compound, system, method, remark, log10 of the reverse rate constant in s⁻¹ at 250 °C
bare TiN(100), "reaction C4H12NSi* → CH3* + C3H9NSi* at a full inhibitor layer of bis(dimethylamino)dimethylsilane (bound by SiMe2(NMe2)2 → SiC4H12N* + C2H6N*; 1.1 per nm²), 1.78 nm² cell", transition-state theory on rev-vdW-DF2//r²SCAN+rVV10, r2SCAN+rVV10 missed its lab check on layers' densities and losses; the products may lie far above their lowest places; with estimated vibrations, 10.7